Computed values

single Cs atom on suspended h-BN monolayer containing one Stone-Wales (5-7-7-5) defect, at the transition state for passing through by r2SCAN+rVV10 (remark: the atom heals the defect) -> out-of-plane position relative to the sheet centre plane -0.11 Å, Cs Bader charge 0.77 e, atomic moment of cesium by Hirshfeld analysis 0.12 μ_B, net spin moment 1 μ_B, shortest cesium–boron distance 2.43 Å, shortest cesium–nitrogen distance 2.49 Å